elemental silicon, Hf(i) center, μ_tot(q = +2) = 2 μB, μ_tot(q = +1) = 3 μB; DFT-HSE06 (remark: the spin is unsure; such values missed their lab check); relaxation energy in charge state +2, from the equilibrium geometry of charge state +1: 0.08 eV; dimensionless Huang–Rhys coupling constant S for the defect relaxing in charge state +2 from its charge +1 geometry: 3.0; energy of the effective phonon mode at charge +2, 1D configuration coordinate for the +2/+1 transition: 26 meV; relaxation energy in charge state +1, from the equilibrium geometry of charge state +2: 0.08 eV; dimensionless Huang–Rhys coupling constant S for the defect relaxing in charge state +1 from its charge +2 geometry: 2.8; energy of the effective phonon mode at charge +1, 1D configuration coordinate for the +2/+1 transition: 27 meV
monoclinic hafnium dioxide [P21/c, No. 14], Re(Hf) center, μ_tot(q = -1) = 2 μB, μ_tot(q = -2) = 3 μB; DFT-r2SCAN (remark: a lower electronic state was found; one charge is never the lowest (negative U); the spin is unsure; such values missed their lab check); relaxation energy in charge state -1, from the equilibrium geometry of charge state -2: 2.13 eV
sapphire (aluminium oxide), Co(i) center, μ_tot(q = +2) = 3 μB, μ_tot(q = +1) = 2 μB; DFT-r2SCAN (remark: such values missed their lab check); relaxation energy in charge state +2, from the equilibrium geometry of charge state +1: 1.20 eV; dimensionless Huang–Rhys coupling constant S for the defect relaxing in charge state +2 from its charge +1 geometry: 14; energy of the effective phonon mode at charge +2, 1D configuration coordinate for the +2/+1 transition: 77 meV; relaxation energy in charge state +1, from the equilibrium geometry of charge state +2: 1.20 eV; dimensionless Huang–Rhys coupling constant S for the defect relaxing in charge state +1 from its charge +2 geometry: 14; energy of the effective phonon mode at charge +1, 1D configuration coordinate for the +2/+1 transition: 78 meV
indium gallium zinc oxide [P2/m, No. 10], Cr(Ga) center, cation-ordered structure, total magnetic moment 2 μB for q = +1 and 3 μB for q = 0; DD-r2SCAN (remark: such values missed their lab check); relaxation energy in charge state +1, from the equilibrium geometry of charge state 0: 1.39 eV; dimensionless Huang–Rhys coupling constant S for the defect relaxing in charge state +1 from its charge 0 geometry: 36; energy of the effective phonon mode at charge +1, 1D configuration coordinate for the +1/0 transition: 35 meV; relaxation energy in charge state 0, from the equilibrium geometry of charge state +1: 1.48 eV; dimensionless Huang–Rhys coupling constant S for the defect relaxing in charge state 0 from its charge +1 geometry: 41; energy of the effective phonon mode at charge 0, 1D configuration coordinate for the +1/0 transition: 33 meV
beta-trisilicon tetranitride [P63/m, No. 176], Rh(i) center, μ_tot(q = +1) = 2 μB, μ_tot(q = 0) = 1 μB; HISS (remark: such values missed their lab check); relaxation energy in charge state +1, from the equilibrium geometry of charge state 0: 0.85 eV; dimensionless Huang–Rhys coupling constant S for the defect relaxing in charge state +1 from its charge 0 geometry: 13; energy of the effective phonon mode at charge +1, 1D configuration coordinate for the +1/0 transition: 58 meV; relaxation energy in charge state 0, from the equilibrium geometry of charge state +1: 0.82 eV; dimensionless Huang–Rhys coupling constant S for the defect relaxing in charge state 0 from its charge +1 geometry: 13; energy of the effective phonon mode at charge 0, 1D configuration coordinate for the +1/0 transition: 56 meV
wurtzite GaN [P63mc], Ge on N's site, net spin 3 μB at charge +2 and 2 μB at charge +1, in a metastable form at charge +1; DFT-HSE06 (remark: such values missed their lab check); relaxation energy in charge state +2, from the equilibrium geometry of charge state +1: 0.52 eV; dimensionless Huang–Rhys coupling constant S for the defect relaxing in charge state +2 from its charge +1 geometry: 14; energy of the effective phonon mode at charge +2, 1D configuration coordinate for the +2/+1 transition: 31 meV; relaxation energy in charge state +1, from the equilibrium geometry of charge state +2: 0.57 eV; dimensionless Huang–Rhys coupling constant S for the defect relaxing in charge state +1 from its charge +2 geometry: 14; energy of the effective phonon mode at charge +1, 1D configuration coordinate for the +2/+1 transition: 34 meV
4H-carborundum, Ti(i) center, μ_tot(q = +3) = 1 μB, μ_tot(q = +2) = 2 μB; DFT-r2SCAN (remark: such values missed their lab check); relaxation energy in charge state +3, from the equilibrium geometry of charge state +2: 0.33 eV; dimensionless Huang–Rhys coupling constant S for the defect relaxing in charge state +3 from its charge +2 geometry: 5.9; energy of the effective phonon mode at charge +3, 1D configuration coordinate for the +3/+2 transition: 47 meV; relaxation energy in charge state +2, from the equilibrium geometry of charge state +3: 0.39 eV; dimensionless Huang–Rhys coupling constant S for the defect relaxing in charge state +2 from its charge +3 geometry: 6.4; energy of the effective phonon mode at charge +2, 1D configuration coordinate for the +3/+2 transition: 52 meV
ordered Hf0.5Zr0.5O2 [Pc, No. 7], Cu(Hf) center, μ_tot(q = -1) = 2 μB, μ_tot(q = -2) = 1 μB; DFT-r2SCAN (remark: such values missed their lab check); relaxation energy in charge state -1, from the equilibrium geometry of charge state -2: 0.82 eV; dimensionless Huang–Rhys coupling constant S for the defect relaxing in charge state -1 from its charge -2 geometry: 17; energy of the effective phonon mode at charge -1, 1D configuration coordinate for the -1/-2 transition: 38 meV; relaxation energy in charge state -2, from the equilibrium geometry of charge state -1: 0.89 eV; dimensionless Huang–Rhys coupling constant S for the defect relaxing in charge state -2 from its charge -1 geometry: 22; energy of the effective phonon mode at charge -2, 1D configuration coordinate for the -1/-2 transition: 33 meV
alpha-quartz SiO2 [P3221], C on O's site, net spin 1 μB at charge +1 and 2 μB at charge 0, in a metastable form at charge 0; HISS (remark: one charge is never the lowest (negative U); such values missed their lab check); relaxation energy in charge state +1, from the equilibrium geometry of charge state 0: 2.60 eV
germanium, Ni(Ge) center, μ_tot(q = -1) = 1 μB, μ_tot(q = -2) = 2 μB; DFT-HSE06 (remark: the spin is unsure; such values missed their lab check); relaxation energy in charge state -1, from the equilibrium geometry of charge state -2: 0.06 eV; dimensionless Huang–Rhys coupling constant S for the defect relaxing in charge state -1 from its charge -2 geometry: 5.7; energy of the effective phonon mode at charge -1, 1D configuration coordinate for the -1/-2 transition: 11 meV; relaxation energy in charge state -2, from the equilibrium geometry of charge state -1: 0.07 eV; dimensionless Huang–Rhys coupling constant S for the defect relaxing in charge state -2 from its charge -1 geometry: 6.7; energy of the effective phonon mode at charge -2, 1D configuration coordinate for the -1/-2 transition: 11 meV
zircon-type hafnium orthosilicate, V(Hf) center, μ_tot(q = +1) = 1 μB, μ_tot(q = 0) = 0 μB; HISS (remark: such values missed their lab check); relaxation energy in charge state +1, from the equilibrium geometry of charge state 0: 1.57 eV; dimensionless Huang–Rhys coupling constant S for the defect relaxing in charge state +1 from its charge 0 geometry: 38; energy of the effective phonon mode at charge +1, 1D configuration coordinate for the +1/0 transition: 37 meV; relaxation energy in charge state 0, from the equilibrium geometry of charge state +1: 1.68 eV; dimensionless Huang–Rhys coupling constant S for the defect relaxing in charge state 0 from its charge +1 geometry: 34; energy of the effective phonon mode at charge 0, 1D configuration coordinate for the +1/0 transition: 45 meV
β-gallia, C(O) center, on O bonded to 3 Ga at 1.91 Å on average, magnetization 1 μB per cell at charge +3 and 0 μB per cell at charge +2, not the lowest-energy form at charge +2; HISS (remark: it has rearranged away from the named sites; one charge is never the lowest (negative U); such values missed their lab check); relaxation energy in charge state +3, from the equilibrium geometry of charge state +2: 1.73 eV; dimensionless Huang–Rhys coupling constant S for the defect relaxing in charge state +3 from its charge +2 geometry: 64; energy of the effective phonon mode at charge +3, 1D configuration coordinate for the +3/+2 transition: 24 meV; relaxation energy in charge state +2, from the equilibrium geometry of charge state +3: 1.94 eV; dimensionless Huang–Rhys coupling constant S for the defect relaxing in charge state +2 from its charge +3 geometry: 49; energy of the effective phonon mode at charge +2, 1D configuration coordinate for the +3/+2 transition: 36 meV
zinc(II) oxide, Mn(Zn) center, μ_tot(q = +2) = 3 μB, μ_tot(q = +1) = 4 μB; DFT-r2SCAN (remark: one charge would lose its carrier to a band; from an extrapolated curve; such values missed their lab check); relaxation energy in charge state +2, from the equilibrium geometry of charge state +1: 0.74 eV; dimensionless Huang–Rhys coupling constant S for the defect relaxing in charge state +2 from its charge +1 geometry: 16
aluminium nitride, C(N) center, μ_tot(q = +4) = 1 μB, μ_tot(q = +3) = 0 μB; DFT-HSE06 (remark: it has rearranged away from the named sites; one charge is never the lowest (negative U); an unsure charge correction; such values missed their lab check); relaxation energy in charge state +4, from the equilibrium geometry of charge state +3: 1.29 eV; dimensionless Huang–Rhys coupling constant S for the defect relaxing in charge state +4 from its charge +3 geometry: 27; energy of the effective phonon mode at charge +4, 1D configuration coordinate for the +4/+3 transition: 43 meV; relaxation energy in charge state +3, from the equilibrium geometry of charge state +4: 1.23 eV; dimensionless Huang–Rhys coupling constant S for the defect relaxing in charge state +3 from its charge +4 geometry: 31; energy of the effective phonon mode at charge +3, 1D configuration coordinate for the +4/+3 transition: 35 meV